Task: estimate the r²SCAN result for F on N's site at the threading screw (c-type) dislocation in GaN (P63mc) (Burgers vector [0001], line along [0001], lowest core structure found, one defect per 10.4 Å of line).
Answer: distance from F to its nearest atom (in the bulk, charge +2) 2.21 Å and Löwdin charge of F (in the bulk, charge +2) -0.41 e

Q: What does RPBE give for a lone Ti adatom on 3% biaxially compressed Ru(0001) (remark: not checked against measurements)?
A: The hopping diffusion barrier in the easiest direction is 0.333 eV.

Task: estimate the HSE result for O-deficient site (V_O) with 2 F added, close to the a-HfO2/a-SiO2 interface (2.7 Å into the amorphous HfO2 from interface 1) (remark: one site in one model).
Answer: net spin moment (charge state 0) 0.00 μB

Task: estimate the r²SCAN + transition-state theory result for Cl on O's site in amorphous In-Zn oxide (In:Zn = 1:5) (mean over sites) (remark: a learned potential made the glass; not checked against measurements; a lower hop is often missed; one hop doesn't show how mobile it is).
Answer: log10 of the lowest-barrier hop's rate per second (charge +1, Cl moves to another place, at 100 °C) -3.2, log10 of the lowest-barrier hop's rate per second (charge +1, Cl moves to another place, at 250 °C) 1.3 and log10 of the lowest-barrier hop's rate per second (charge +1, Cl moves to another place, at 400 °C) 3.8

Q: What does HSE give for missing N atom near the interface of an Al2O3 film on GaN(0001) (4.1 Å into the GaN from interface 1, the Ga face, (0001), of GaN against Al2O3) (remark: one site in one model; a metastable level; this method missed its lab check)?
A: The transition level above valence band of GaN (+3/+2) is 0.52 eV and the transition level above valence band of GaN (+2/+1) is 0.45 eV.

Q: What does optB88-vdW on rev-vdW-DF2 geometries give for an ordered monolayer of the phosphonic acid C12H27O3P (R-PO(OH)2 → RPO3H* + H*, R = dodecyl, H* on a surface anion) on bare tetragonal SrTiO3(001), TiO2-ended (4.95 molecules per nm², 3 per cell) (remark: not checked against measurements; a proton has passed between the heads, so the equation gives their average form)?
A: The reaction energy per molecule (from the uncoated surface and the gas, negative if favourable) is -3.96 eV.

Q: What does optB88-vdW//rev-vdW-DF2 give for HI adsorbed on Mo(110) with a precoverage of 1.7 C6H6 nm⁻² (1.75 nm² cell) (remark: the same calculation in rev-vdW-DF2 missed its lab check on clean surfaces)?
A: The adsorption energy (negative if bound) is -0.90 eV.

Q: What does HSE give for a substitutional Pb impurity at the Y site in rhombohedral YOF (R-3m, rhombohedral) (remark: a further charge may be stable; this method missed its lab check)?
A: The highest stable charge is 1 e and the lowest stable charge is -1 e.

Task: estimate the r²SCAN result for a single interstitial Be atom in a-Ni60Nb40 (relaxed from the largest voids, mean over sites) (remark: a learned potential made the glass).
Answer: magnetic moment of Be (at the easiest hop's saddle) 0 μB and distance from Be to its nearest atom (at the easiest hop's saddle) 2.06 Å

Task: estimate the GGA-PBEsol result for a lone Ir adatom at a square-microfaceted A step on Ti(0001) (remark: the same calculation in r2SCAN+rVV10 missed its lab check on metal adatoms; one such structure, met by chance).
Answer: adsorption energy from the free atom, once it has entered or rearranged the surface -9.930 eV

Q: What does CCSD(T) with measured sublimation enthalpies give for the reaction Rh(EtCp)(chd)(g) + 69/4 O2(g) → Rh(s) + 13 CO2(g) + 17/2 H2O(g) (chd: 1,3-cyclohexadiene)?
A: The reaction enthalpy at 298 K is -75.81 eV.

Task: estimate the ωB97M-V//ωB97X-D3(BJ) result for the gas-phase dissociative ionization e⁻ + BMe2(CH2Ph) → BMe(CH2Ph) + CH3⁺ + 2 e⁻ (remark: not checked against measurements).
Answer: thermochemical threshold energy at 0 K 14.26 eV

Q: What does binary-encounter-Bethe (BEB) theory on Hartree-Fock orbitals with an ωB97M-V threshold give for gaseous ZrCl3(hfac) (name: trichloro(hexafluoroacetylacetonato)zirconium) (remark: not checked against measurements)?
A: The total electron-impact ionization cross section at 100 eV is 25.9 Å², the total electron-impact ionization cross section at 200 eV is 22.4 Å², the total electron-impact ionization cross section at 500 eV is 14.1 Å² and the total electron-impact ionization cross section at 1000 eV is 8.83 Å².

Q: What does HSE give for a complex of a substitutional F impurity at the O site and a substitutional Ge impurity at the La site in hexagonal La2O3 (P-3m1, trigonal) (charge -1, spin 1/2, on the O site with 4 La at a mean 2.39 Å, about C1 symmetry, nucleus: O with 5 La at 2.39 to 2.85 Å, 3.44 Å from the atom with the most spin) (remark: this charge is never the stable one)?
A: The principal ¹⁷O hyperfine value (smallest in size) is -6.91 MHz, the principal ¹⁷O hyperfine value (middle in size) is -7.00 MHz, the principal ¹⁷O hyperfine value (largest in size) is -13.6 MHz and the core-polarization part of the isotropic ¹⁷O hyperfine coupling is 1.77 MHz.

Task: estimate the PBE0-D3(BJ)//ωB97X-D3(BJ) result for the product complex for the gas-phase ligand-exchange reaction GaF3 + BBr3 → GaBrF2 + BBr2F (singlet) (remark: not checked against measurements).
Answer: enthalpy at 298 K relative to the separated reactants -132.9 kJ/mol

Q: What does LC-ωPBE-D3(BJ)/SMD//B3LYP-D4 give for the aqueous cleavage of the Si-N bond of Si(OH)3-NHSi(NH2)3 (a cluster model of silicon nitride) by OH⁻ (3 further explicit waters, etchant at 1 mol/L, associative path) (remark: this method missed its lab check)?
A: The Gibbs energy of the reactant complex relative to the separated reactants (25 °C) is 7.8 kJ/mol, the Gibbs energy of the first transition state relative to the separated reactants (Si-O forms, 25 °C) is 49.7 kJ/mol, the Gibbs energy of the first intermediate relative to the separated reactants (adduct, 25 °C) is 29.4 kJ/mol, the Gibbs energy of the second transition state relative to the separated reactants (H transfer, 25 °C) is 57.1 kJ/mol, the Gibbs energy of the second intermediate relative to the separated reactants (adduct, 25 °C) is 37.6 kJ/mol and the Gibbs energy of the third transition state relative to the separated reactants (Si-N breaks and H transfer, 25 °C) is 43.4 kJ/mol.

Q: What does vdW-DF2 give for O3 over a complete fcc-hollow H adlayer on Co(0001) (coverage 1.19 per nm², reacted: split into O2H (with H from the surface, on Co) and O (on Co), 1 O-O bond opened) (remark: not checked against measurements; other products may be lower)?
A: The reactive adsorption energy from the gas (negative if exothermic) is -3.85 eV.

Q: What does HISS give for a Ga vacancy near the interface of SiO2 on GaN(1-100) (4.3 Å into the GaN from interface 2, at a site bonded to 4 N) (remark: one site in one model; the same calculation in HSE06 missed its lab check)?
A: The effective correlation energy U (charge -1) is 0.55 eV and the effective correlation energy U (charge -2) is 0.55 eV.

Task: estimate the r²SCAN+rVV10 result for the etch step (*N)2(*NH)Si(CH3) + HF(g) → (*N)2(*NH)SiF + CH4(g) (HF replacing CH3) on β-Si3N4(0001) with 6.0 NH2 and 6.0 NH per nm² (1.50 nm² cell).
Answer: zero-point correction to the activation barrier (from the adsorbed state) -0.09 eV, zero-point correction to the transition-state energy (relative to the separated reactants) -0.03 eV, zero-point correction to the adsorption energy before reaction 0.06 eV and zero-point correction to the reaction energy (from the separated reactants to the separated products) 0.04 eV

Task: estimate the harmonic transition-state theory on r²SCAN+rVV10//rev-vdW-DF2 result for CH2C(C)CH* dissociating to CH2CC* + CH* on Al/Cu-terminated η2 CuAl(001) in the b < c < a axis convention (remark: the same calculation in rev-vdW-DF2 missed its lab check on barriers).
Answer: log10 of the forward rate constant in s⁻¹ (200 °C) -0.8, log10 of the forward rate constant in s⁻¹ (300 °C) 1.6, log10 of the forward rate constant in s⁻¹ (400 °C) 3.4 and log10 of the backward rate constant in s⁻¹ (300 °C, per site at unit coverages) -1.4

Task: estimate the HSE06 on r²SCAN geometries result for an O atom (bonded to 1 In and 3 Zn at 1.90 to 2.17 Å) in amorphous indium zinc oxide with an atomic In:Zn ratio of 1:3 (defect-free, quenched sample 5) (remark: such values missed their lab check; a learned potential made the glass).
Answer: quadrupole coupling C_Q of ¹⁷O 1.09 MHz

Q: What does HSE06 on r²SCAN geometries give for an In atom (bonded to 4 O; 3.60 Å from the defect) at interstitial H (charge -1; as a hydroxyl; nearest metals Zn at 2.6 Å, Zn at 2.6 Å, In at 2.7 Å, In at 2.7 Å and Zn at 3.0 Å) in amorphous indium zinc oxide with an atomic In:Zn ratio of 1:1 (remark: such values missed their lab check, which had only other elements; a learned potential made the glass; it may ionize in a larger cell; metals trap two of the electrons, and in HSE06 such forms are almost never as stable as charge +1; includes a lasting rearrangement of the glass)?
A: The quadrupole coupling C_Q of ¹¹⁵In is 344 MHz.

Task: estimate the LDA on r²SCAN+rVV10 geometries result for a Pca2_1 Hf0.5Zr0.5O2(001) ferroelectric capacitor with Si-terminated CoSi2(001) electrodes under short-circuit boundary conditions (8 cation planes thick, ordered alloy, fluorite-type CoSi2 strained to fit the film, abrupt single-domain model, polarization counted from cubic fluorite, with 1 O removed for each outermost cation at its top interface, polarized away from the top interface) (remark: not checked against measurements; the electrode is strained by up to 5.1%).
Answer: out-of-plane electric field in the film (negative if it opposes the polarization) 0.7 MV/cm

Task: estimate the r²SCAN+rVV10 result for non-polar orthorhombic (Pbcn) Hf0.5Zr0.5O2 with S on 1.56% of the anion sites (stress-free, one quasi-random Hf16Zr16O63S cell).
Answer: effective coordination number of S 3.8 and mean bond length of S 2.509 Å

Q: What does PBEsol ΔSCF on r²SCAN+rVV10 geometries give for an N atom (bonded to 2 C and Zr, and to Al of the surface; one of 2 alike) of intact adsorbed ZrCp(NMe2)3 on clean Al(111) (coverage 0.91 per nm²) (remark: its lab check passed, but had no case like this; partly dissociated, with a bond stretched by over 18%)?
A: The core-level N 1s binding energy (from the Fermi level, calibrated to one measured line) is 398.75 eV.

Task: estimate the DD-RSH-CAM result for interstitial Ar in Ga7AlAs8 (F-43m, cubic) (an ordered alloy) (remark: a lower state may be missing; this method missed its lab check).
Answer: only stable charge 0.00 e

Task: estimate the DD-r²SCAN result for a complex of a substitutional Mg impurity at the Al site and a substitutional Zn impurity at the Al site in 2H-AlN (in its lowest form at each charge) (remark: not checked against measurements).
Answer: lowest principal value of the elastic dipole (positive if it expands the crystal) (charge 0) 9.0 eV, middle principal value of the elastic dipole (positive if it expands the crystal) (charge 0) 12.4 eV and highest principal value of the elastic dipole (positive if it expands the crystal) (charge 0) 17.2 eV

Q: What does rev-vdW-DF2 give for the band of the O-H stretch of hydrogen-bonded OH bonded to two Hf (one mode per cell) at the reacting site before the step O-H* + O-Hf(OH)3* → (O)2Hf(OH)2* + H2O (earlier: HfCl4 binds at O-H and loses Cl as HCl, then H2O replaces the grafted group's Cl with OH, releasing HCl (three times)) on hydroxylated monoclinic HfO2(-111), with 2.3 terminal OH and 2.3 bridging OH per nm² (1.3 nm² cell) (remark: not checked against measurements)?
A: The infrared intensity (per cell, field normal to the surface) is 31 km/mol.

Q: What does LAK with a full core hole on r²SCAN geometries give for an O atom (neighbours Ga at 1.84 Å (which has 5 O), In at 2.16 Å (6 O), In at 2.30 Å (6 O)) in amorphous indium gallium oxide with an atomic In:Ga ratio of 1:2 (defect-free, quenched sample 4, 1 eV broadening, energy scale calibrated to ZnO's measured peak) (remark: such values missed their lab check; a learned potential made the glass)?
A: The onset of the O K-edge absorption (where the cross-section reaches 0.25 Mb) is 531.71 eV, the centroid of the O K-edge absorption (over 528 to 548 eV) is 538.16 eV, the peak energy of the O K-edge absorption (1st of 2 peaks) is 533.4 eV and the peak energy of the O K-edge absorption (2nd of 2 peaks) is 536.8 eV.

Task: estimate the PBEsol on r²SCAN geometries result for Mg diffusion by exchange with a vacancy in RhSi (Pnma, orthorhombic) (on Si's site, paired with a vacancy of Si, axes b < a < c, rich limits set by the pure elements or spontaneous vacancies, ignoring other compounds) (remark: the same calculation in r2SCAN missed its lab check; diffusion in real samples may be far faster).
Answer: activation energy of diffusion with equilibrium vacancies (Rh-rich) 2.32 eV and activation energy of diffusion with equilibrium vacancies (Si-rich) 4.09 eV

Q: What does r²SCAN+rVV10 give for zinc blende BeO with Mg on 33.3% of the cation sites (stress-free, one quasi-random Be32Mg16O48 cell)?
A: The volume per cation site is 16.57 Å³.

Q: What does optB88-vdW//rev-vdW-DF2 give for Si3H8(ads) → SiH3SiH2SiH2(ads) + H(ads) on NbSi2(10-12) (Si termination, Si precoverage 13.7 nm⁻²) (1.53 nm² cell) (remark: not checked against measurements; the layer has a lower arrangement that the search missed)?
A: The reaction energy (each species adsorbed separately) is -0.97 eV.